First-principles data

DFT-PBE run on ordered AlSe0.5S0.5, sheet finished: EA = 3.93 eV
DFT-PBEsol run on Cd2PI(11-20) slab [R3m], t_film = 8.7 Å finished: EA = 3.95 eV
DFT (LDA) run on ordered Sn0.25Si0.25Ge0.5(11-20) slab [P3m1], d_slab = 8.2 Å, hydrogen termination finished: EA = 3.59 eV
DFT (LDA) run on beta-Ge3N4(0001) slab [P6_3/m], t_film = 7.7 Å finished: EA = 5.11 eV